{"formula": "ordered W0.25Mo0.75SeTe", "sg": "P3m1", "case": "neutral V_{Te} (site 3 of 4), 36 atoms per supercell, pure elements as reference", "xc": "DFT (r2SCAN)", "remark": "doubtful: it includes the strain energy of another functional's geometry", "energy of formation [eV]": 2.41}
{"formula": "smithsonite (ZnCO3)", "sg": "R-3c", "case": "neutral V_{C}, 40 atoms per supercell, pure elements as reference", "xc": "MACE-MPA-0+D3(BJ) (machine-learned potential)", "energy of formation [eV]": 9.09}
{"formula": "m-ZrO2", "case": "neutral V_{Zr}, supercell size: 24 atoms, chemical potential limit: Zr-rich", "xc": "SevenNet-l3i5+D3(BJ) (machine-learned potential)", "energy of formation [eV]": 16.19}
{"formula": "Cd3SSe2", "sg": "Cm", "case": "neutral V_{Cd} (site 5 of 6), 24 atoms per supercell, pure elements as reference", "xc": "PET-OMat-S (machine-learned potential)", "energy of formation [eV]": 3.32}
{"formula": "Cu-Al compound CuAl7", "sg": "P2/m", "case": "neutral C_{i}, supercell size: 32 atoms, chemical potential limit: Al-rich", "xc": "PET-MAD-S 1.6 (machine-learned potential)", "energy of formation [eV]": 1.41}
{"formula": "HfPtSi (hafnium platinum silicide)", "sg": "F-43m", "case": "neutral V_{Pt}, 24 atoms per supercell, pure elements as reference", "xc": "PBEsol+SOC", "energy of formation [eV]": 3.04}
{"formula": "ordered W0.5Mo0.5S1.5Te0.5", "sg": "P3m1", "case": "neutral V_{S} (site 1 of 3), 24 atoms per supercell, pure elements as reference", "xc": "DFT-PBE", "remark": "doubtful: it includes the strain energy of another functional's geometry", "energy of formation [eV]": 3.05}
{"formula": "ordered Ga0.6In0.4Sb", "sg": "R3m", "case": "neutral Ga_{Sb} (site 1 of 5), 30 atoms per supercell, pure elements as reference", "xc": "DFT (r2SCAN)", "remark": "doubtful: it includes the strain energy of another functional's geometry", "energy of formation [eV]": 1.23}
{"formula": "ordered Cd0.5Hg0.25Zn0.25Te", "sg": "P3m1", "case": "neutral Cd_{Zn}, 32 atoms per supercell, pure elements as reference", "xc": "DFT-PBEsol", "energy of formation [eV]": -0.08}
{"formula": "Ti2NbCN2", "sg": "P3m1", "case": "neutral C vacancy, 24-atom cell, from the pure elements", "xc": "LAK", "remark": "doubtful: it includes the strain energy of another functional's geometry", "energy of formation [eV]": 0.94}
{"formula": "ordered Hf0.5Ti0.5SeTe", "sg": "P3m1", "case": "neutral Hf_{Ti}, 24 atoms per supercell, pure elements as reference", "xc": "PET-OMat-S (machine-learned potential)", "remark": "doubtful: it includes the strain energy of another functional's geometry", "energy of formation [eV]": -0.46}
{"formula": "stannite Cu2ZnGeS4", "case": "neutral V_{Ge}, 32 atoms per supercell, pure elements as reference", "xc": "optB88-vdW", "remark": "doubtful: it includes the strain energy of another functional's geometry", "energy of formation [eV]": 2.85}